- Tm2H2BrCl3 in P3m1: DFT-HSE06 (remark: 4f levels left out) calculated band gap 5.19 eV
- Ca6ThTe8 in Fm-3m, #225: r²SCAN+rVV10 mean Bader charge (Ca) 1.48 e, mean Bader charge (Th) 2.07 e, mean Bader charge (Te) -1.37 e
- Rb5NpF9 in Cmc21, #36, 237Np Mössbauer spectroscopy: DFT-r2SCAN isomer shift against NpAl2 (Np) -6 mm/s
- Ca2TmBiO6 in R3: DFT-r2SCAN nearest neighbours (Bi–O) 2.09 Å, nearest neighbours (Tm–O) 2.16 Å, nearest neighbours (Ca–O) 2.32 Å
- La3ZnO in Imma, #74: r²SCAN+rVV10 elastic constant (C11) 110 GPa, elastic constant (C12) 41.4 GPa, elastic constant (C13) 57.8 GPa, elastic constant (C22) 99.7 GPa, elastic constant (C23) 54.2 GPa, elastic constant (C33) 98.5 GPa
- Ti2Nb2VB6 in Cmmm, #65: DFT-r2SCAN permittivity at 633 nm (ε1) 0.97, permittivity at 633 nm (ε2) 24
- TiMoGaC in P-6m2, #187: DFT-r2SCAN states at the Fermi level per eV per atom of its element (Ti 3d) 0.75, states at the Fermi level per eV per atom of its element (Mo 4d) 0.77, states at the Fermi level per eV per atom of its element (Ga 4s) 0.017, states at the Fermi level per eV per atom of its element (Ga 4p) 0.23, states at the Fermi level per eV per atom of its element (C 2p) 0.077
- La3In2Al4 in C2/m: DFT-r2SCAN (remark: metallic, and in good metals electrons carry most of the heat) bulk over shear modulus 1.34, longitudinal sound speed 4.87 km/s, transverse sound speed 2.98 km/s, mean sound speed 3.29 km/s, Debye temperature 327 K, minimum lattice thermal conductivity 0.67 W/(m K)
- Hf2PtGa2 in P4/mbm, #127: DFT-r2SCAN mean Bader basin volume (Hf) 14.9 Å³, mean Bader basin volume (Pt) 24.6 Å³, mean Bader basin volume (Ga) 16.2 Å³
- Pd2InBi in Pbcm: DFT-r2SCAN volume 21.3 Å³ per atom
- Nb6Mo2Ga in P-3m1, #164: DFT-r2SCAN unscreened plasma energy of free electrons 3.59 eV, least unscreened plasma energy over polarisations 3.50 eV, lowest plasmon 21.31 eV, plasmonic quality −ε1/ε2 at 633 nm 0.23, sunlight absorbed by an opaque piece 34 %, daylight through a 10 nm film 17 %
- Hf4FeRh3 in P4/mmm, #123: DFT-r2SCAN nearest neighbours (Hf–Fe) 2.75 Å, nearest neighbours (Hf–Rh) 2.77 Å
- FrCoF6 in P-1: r²SCAN+U field gradient Vzz (Fr) -8.52 ×10²¹ V/m², field gradient's asymmetry (Fr) 0.41, field gradient Vzz (Co) 18.5 ×10²¹ V/m², field gradient's asymmetry (Co) 0.07, quadrupole coupling size (Co) 188 MHz, highest NQR line (Co) 40.3 MHz
- Th4SiPTe2 in P2/m: r²SCAN+rVV10 field gradient Vzz (Si) 0.81 ×10²¹ V/m², field gradient's asymmetry (Si) 0.13, field gradient Vzz (P) 0.89 ×10²¹ V/m², field gradient's asymmetry (P) 0.41
- ZrTaMo2 in Imm2, #44: DFT-r2SCAN absorption of a small sphere in water (400 to 700 nm) 11 μm²/μm³, absorption of a small sphere in water (700 to 1350 nm) 4.2 μm²/μm³
- ordered Sr0.5Ca0.5In0.5Al0.5 in F-43m, #216: DFT-r2SCAN reflectance (450 nm) 62 %, reflectance (550 nm) 55 %, reflectance (633 nm) 63 %, reflectance (650 nm) 63 %